When the (001) surface plane of orthorhombic NaMgF3 (sodium magnesium fluoride) (#62) (8.0 Å thick film) is calculated with HSE06@PBE, the ionization potential (IP) is 9.8 eV.
We ran GGA-PBE on the neutral point defect v_Ge in scheelite-type HfGeO4 (24 atoms/cell) (remark: doubtful) and found that its net magnetic moment of the simulation cell (spin only) is 4 μ_B.
We ran GGA-PBEsol on the (001) surface plane of fcc Au (6.1 Å thick film) and found that its electronic density of states near the Fermi level (within about 0.2 eV) is 0.312 states/eV per atom.
When the point defect Ba_Rb in cubic ordered Cs0.5Rb0.5SbO3 (#225) (1 out of 4) is calculated with r²SCAN, the substitution energy is -5.1 eV.
We ran GGA-PBEsol on a (110)-oriented film of intermetallic MnRh (t ≈ 8 Å, outermost Mn atoms replaced with Fe) and found that its electron work function is 4.9 eV.
When the (110) surface of Mg4Ag5Cd (P4/mmm) (9.5 Å film) is calculated with PET-OMAD-S (machine-learned potential), the surface formation energy is 0.9 J m⁻².
When cubic ordered Na0.75Li0.25Br (#215) is calculated with GGA-PBE, the a is 6.437 Å, the mass per unit volume is 2.463 g cm⁻³, the avg. NN distance r_NN is 2.691 Å and the average distance from Br to its 4 nearest neighbors is 2.792 Å.
We ran SevenNet-l3i5 (machine-learned potential) on Si4GeC3 (P3m1) (remark: doubtful: it relaxed to a cell whose proportions differ from the given one's by over 8%) and found that its formation energy referenced to the P63mc phases of SiC and SiGe is 179.4 meV atom⁻¹.
When the neutral point defect v_Al (site 4 of 4) in orthorhombic intermetallic TiTaAl4 (#38) (36-atom supercell, referenced to the pure elements) is calculated with GGA-PBE, the E_form is 2.0 eV.
We ran GGA-PBEsol on the (110) surface plane of tetragonal intermetallic TiWRuCu (#99) (4.4 Å thick film) and found that its avg. NN distance r_NN is 2.551 Å, its extent of the slab's atomic coordinates along the surface normal is 3.092 Å and its shortest interatomic distance is 2.529 Å.
When Hf2TiIrSi4 (Pm) is calculated with r²SCAN, the electronic density of states near the Fermi level (within about 0.4 eV) is 0.430 states/eV per atom.
We ran GGA-PBEsol on the (11-20) surface plane of hexagonal intermetallic RuIr (#187) (4.1 Å thick film) and found that its avg. NN distance r_NN is 2.474 Å, its extent of the slab's atomic coordinates along the surface normal is 2.483 Å and its shortest interatomic distance is 2.449 Å.
When the (001) surface plane of monoclinic AlTaO4 (aluminum tantalum oxide) (#12) (6.1 Å thick film) is calculated with r²SCAN+D3(BJ)-ATM, the ionization potential (IP) is 7.1 eV.
We ran LDA on the (010) surface plane of beta-Ag2Te (#14) (4.4 Å thick film) (remark: doubtful: it includes the strain energy of another functional's geometry) and found that its surface formation energy is 0.5 J m⁻².
When tetragonal NaBaIn2GaP4 (#111) is calculated with rSCAN (remark: doubtful: it includes the strain energy of another functional's geometry), the formation energy referenced to the P-43m phases of NaBaIn3P4 and NaBaGa3P4 is -13.59 meV atom⁻¹.
We ran optB88-vdW on orthorhombic Ti3Ge2Si4 (#21) and found that its formation energy per atom is -0.4 eV/atom.
We ran PBEsol+D3 on the (100) surface plane of monoclinic ordered MgSe0.4Te0.6 (#12) (13.7 Å thick film) and found that its calculated energy gap is 1.2 eV.
We ran vdW-DF on the neutral point defect C_i in hexagonal YC6 (yttrium carbide) (#194) (42 atoms/cell) and found that its electronic density of states near the Fermi level (within about 0.4 eV) is 0.200 states/eV per atom.
When the neutral point defect v_Ga (site 2 of 2) in orthorhombic ordered Ga0.75Al0.25Sb (#25) (32-atom supercell, referenced to the pure elements) is calculated with GGA-PBE (remark: doubtful: it includes the strain energy of another functional's geometry), the E_form is 1.6 eV.
When the point defect Cd_In in rhombohedral InAlO3 (indium aluminum oxide) (#161) (1 out of 8) is calculated with PBEsol+D3(BJ) (remark: doubtful: the moment doesn't fit the electron count, so bands are partly filled on this k-mesh), the calculated largest energy gap near the Fermi level is 2.511 eV and the calculated highest occupied to lowest unoccupied eigenvalue gap is 0.000 eV.
When the neutral point defect Hf_Ti in monoclinic ordered Hf0.75Ti0.25C (#12) (32 atoms/cell) is calculated with GGA-PBE, the electronic density of states near the Fermi level (within about 0.4 eV) is 0.144 states/eV per atom.
We ran GGA-PBE on tetragonal ZrCoNiSi2 (zirconium cobalt nickel silicide) (#119) and found that its electronic density of states near the Fermi level (within about 0.4 eV) is 0.651 states/eV per atom, its spin polarization near the Fermi level is 2.59 % and its maximum spin magnetic moment on a single atom is 0.388 μ_B.
When Hg9Zn9P2S16 (Cm) (far pair) is calculated with LDA (remark: doubtful: it includes the strain energy of another functional's geometry), the E_int of the pair (< 0 for attraction) is 0.101 eV.
We ran MACE-MPA-0 (machine-learned potential) on the neutral point defect Zn_Mg in cubic ordered Mg0.25Zn0.75Te (#215) (32-atom supercell, referenced to the pure elements) and found that its E_form is 0.7 eV.